Calculated properties

At the r2SCAN molecular dynamics level, the recoil ejection of In from the surface of clean InP(110) surface (6.812 eV In recoil perpendicular to and away from the surface, site 0.64 Å below the outermost atom, 3 In–P surface bonds, cell area 1.47 nm², 0 K, one run) shows a pull-back force on In at 16.02 fs of 1.87 eV/Å, a pull-back force on In at 33.39 fs of 2.37 eV/Å, a pull-back force on In at 49.52 fs of 2.24 eV/Å, a pull-back force on In at 71 fs of 0.75 eV/Å, a pull-back force on In at 93.94 fs of 0.78 eV/Å and a pull-back force on In at 114.25 fs of 0.93 eV/Å. According to r2SCAN+rVV10, t-ZrO<sub>2</sub> (space group P42/nmc) with 3.12% Sr on cation sites, 1.56% compensating V_O and 3.12% uncompensated V_O, each per O site (zero external stress, random alloy modelled by one Zr<sub>31</sub>SrO<sub>61</sub> SQS) has a mean net Bader charge of Sr of 1.59 e, a mean net Bader charge of Zr of 2.62 e and a mean net Bader charge of O of -1.36 e. At the PBE0-D3(BJ)//ωB97X-D3(BJ) level, gaseous Mo(CH3)2Cl2 (remark: the singlet is spin-contaminated, so the true gap may be twice this) shows a singlet–triplet energy difference (singlet minus triplet) of 39.9 kJ/mol. According to RPBE//r2SCAN+rVV10, the removal of one surface atom as GaCl3(g) on GaN (10-10) slab with every top Ga bonded to one OH and every top N to one H, after swapping 4.1 OH/nm² for Cl (surface unit cell of 0.99 nm²) (remark: not checked against measurements; an upper bound) has an energy cost of removal at the easiest site found, with any ligands abstracted from the surface of 4.05 eV. According to HSE06 on r2SCAN geometries, a Zn atom (bonded to 4 O; 3.75 Å from the defect) at an O vacancy holding one H (charge +1; as H on metal; the missing O was bonded to 2 In and 1 Zn; nearest metals Zn at 1.8 Å, In at 2.0 Å, In at 2.3 Å, In at 3.2 Å and Zn at 3.5 Å) in amorphous In-Zn mixed oxide with a molar In-to-Zn ratio of 1:2 (remark: such values missed their lab check; a learned potential made the glass) has a ⁶⁷Zn quadrupolar coupling constant C_Q of 19.4 MHz. At the r2SCAN-D4//ωB97X-D3(BJ) level, the product complex of the gas-phase abstraction MoH2(EtCp)2 + H → MoH(EtCp)2 + H2 (2S+1 = 2) (remark: not checked against measurements) shows an enthalpy relative to the separated reactants at 298 K of -149.9 kJ/mol. According to r2SCAN+rVV10, the band of the bend of OH bonded to Si (mixed with the Si-O stretch of OH bonded to Si; the 4th highest in wavenumber of 4 such; one mode per cell) at the reacting site after the step O-H* + Si(nPr)(OMe)3 → O-Si(nPr)(OMe)2* + MeOH on α-cristobalite SiO2(101) with 4.9 single silanols per nm² (1.6 nm² cell) (remark: the product may have lower forms) has an assigned motion's contribution to the vibrational band of 30 %. At the transition-state theory on PBEsol level, a lone P ad-atom on Zn(0001) (remark: the same calculation in r2SCAN+rVV10 missed its lab check on barriers; the prefactor is assumed, and may be tenfold off) shows a single-path hopping rate in the most favourable direction at 25 °C of 3.6e+08 s⁻¹, a single-path hopping rate in the most favourable direction at 100 °C of 3.2e+09 s⁻¹, a single-path hopping rate in the most favourable direction at 250 °C of 4.2e+10 s⁻¹ and a single-path hopping rate in the most favourable direction at 400 °C of 1.9e+11 s⁻¹. According to r2SCAN, nitrogen substituting for oxygen together with added hydrogen near the amorphous Al<sub>2</sub>O<sub>3</sub>/amorphous InGaZnO<sub>4</sub> interface (0.2 Å deep in a-InGaZnO<sub>4</sub>, measured from interface 1) (remark: one site in one model; the glass itself may hold the carrier; the passivant doesn't stay bonded at the defect; includes a wider rearrangement of the stack; its depth differs with its charge; the same calculation in HSE06 missed its lab check) has a (+5/0) charge transition level above the VBM of amorphous InGaZnO<sub>4</sub> of 1.10 eV. According to a mean-field microkinetic model on rev-vdW-DF2 (worse than guessing on published processes), plasma-free ALD of NiAl on Al/Ni-terminated NiAl(110) using (η5-cyclopentadienyl)nitrosylnickel followed by Al(CH<sub>3</sub>)<sub>2</sub>Cl and then H<sub>2</sub> (doses: 10 Pa for 2 s then 100 Pa for 10 s then 100 Pa for 10 s, with 5 s purges) (remark: this model missed its lab check; the model has no sink for the precursor's carbon, so any that stays limits growth; saturation is unsure, as dense layers rebuild the surface; no growth of NiAl, with solid Al2O3 favoured; that may be false, as this functional puts deposition too far uphill; not yet steady) has a net Al growth per cycle at 300 °C of 0.031 atoms/nm² and a net Ni growth per cycle at 300 °C of 0.019 atoms/nm². At the harmonic transition-state theory on rev-vdW-DF2 level, the bond-breaking step (CH3)2NNH2* → CH3N(CH2)NH2* + hydrogen adatom on iridium (111) with a preadsorbed CH2CHCH2 density of 2.9 nm⁻² (cell cross-section 1.03 nm^2) (remark: this method missed its lab check on clean surfaces' barriers; the layer rearranges into a higher form than its reference, and a lower one may exist; may be too fast, as any rise to the separated fragments isn't counted) shows a log10 of the rate constant of the forward reaction in s⁻¹ at 200 °C of 8.5, a log10 of the rate constant of the forward reaction in s⁻¹ at 300 °C of 9.4 and a log10 of the rate constant of the forward reaction in s⁻¹ at 400 °C of 10.0. At the transition-state theory with Eckart tunneling on ωB97M-V//ωB97X-D3(BJ) level, the gas-phase Si<sub>2</sub>H<sub>6</sub> oxidative addition to Ir(Me-amd)(CO)<sub>2</sub> (product Ir(Me-amd)(SiH<sub>3</sub>)<sub>2</sub>(CO)<sub>2</sub>) (Me-amd: N,N'-dimethylacetamidinate) (remark: this method missed its lab check on rates; may be far slower at low pressure) shows a log10(k<sub>∞</sub>/k<sub>coll</sub>) at 100 °C of -11.6, a log10(k<sub>∞</sub>/k<sub>coll</sub>) at 200 °C of -10.4, a log10(k<sub>∞</sub>/k<sub>coll</sub>) at 300 °C of -9.6 and a log10(k<sub>∞</sub>/k<sub>coll</sub>) at 400 °C of -9.0. At the r2SCAN level, PtAl<sub>2</sub> (Fm-3m) (fluorite lattice, pulled along [221], free to deform laterally and in shear) (remark: past the first instability in r2SCAN) shows a transverse strain along [1-10] at 25% tensile strain of -1.6 %, a transverse strain along [1-10] at 27.5% tensile strain of -2.4 %, a transverse strain along [1-10] at 30% tensile strain of -3.1 % and a transverse strain along [1-10] at 32.5% tensile strain of -4.1 %. At the rev-vdW-DF2 level, the band of the C-C stretch of CH bonded to two C and Co (the lower in wavenumber of 2 such; one mode per cell) at the reacting site after the step CoCp(CO)2 → Co(C5H5)(CO)* + CO* on pristine Rh(111) slab (1.0 nm² supercell) (remark: the product may have lower forms) shows an average length of the bonds undergoing the stretching vibration of 1.432 angstrom. At the LAK ΔSCF on r2SCAN geometries level, a metal with a share of the trapped electrons at an O vacancy (charge 0) in amorphous 4:2:3 indium-gallium-zinc oxide (remark: not checked against measurements; a learned potential made the glass; some sites may ionize in a larger cell; some sites include a lasting rearrangement of the glass) shows a mean In 3d core-level binding-energy shift over 24 In sites (relative to the In mean in the defect-free film) of -0.34 eV, a ΔE<sub>B</sub>(In 3d) relative to the In average in the defect-free film (minimum of 24 In sites) of -0.91 eV, a shift in In 3d core-electron binding energy (ΔCEBE) from the In average of the film without defects, maximum of 24 indium sites of 0.06 eV, a 1σ of the In 3d CLS (N = 24 sites with In as that atom) of 0.25 eV, an In 3d BE shift vs. the defect-free film's In mean (average of the 4 sites with 3 O as bonded neighbors) of -0.22 eV and an In 3d BE shift vs. the defect-free film's In mean (average of the 13 sites with 4 O as bonded neighbors) of -0.34 eV. At the binary-encounter-Bethe (BEB) theory on G0W0 levels//ωB97X-D3(BJ) level, gaseous WF4(NH2) (name: amidotetrafluorotungsten) (remark: not checked against measurements) shows a total electron ionization cross section at 70 eV of 11.1 Å², a total electron ionization cross section at 100 eV of 11.7 Å², a total electron ionization cross section at 200 eV of 10.5 Å², a total electron ionization cross section at 500 eV of 6.78 Å² and a total electron ionization cross section at 1000 eV of 4.28 Å².